compound  symmetry  functional  volume per atom [Å^3/atom]
Pb6S5Te  C2/m  HSE06  27.9
Ga2AgCuV4  Pm  MACE-MPA-0 (machine-learned potential)  14.1
Al6B2N2AsP5  P1  PET-OMat-S (machine-learned potential)  16.1
Co6WTaTi8  I4/mmm  HSE06  13.7
Ag4Au5Cu6  R3  EAM (force field)  16.3
GaAlIn2Sc8  Imm2  GGA-PBEsol  21.3
PdCa2  P-62m  PET-OMat-S (machine-learned potential)  27.5
Ga3InBP5  R3m  PET-MAD-S 1.6+D3(BJ) (machine-learned potential)  19.2
Ca4Cs4AsPSb2  I4mm  HSE06  40.0
GaAlTi6C  F-43m  mBEEF  15.2
Sn4ZnNi2  C2/m  r2SCAN+rVV10  19.2
Sn2Au3Pd2  C2/m  GGA-PBEsol  17.8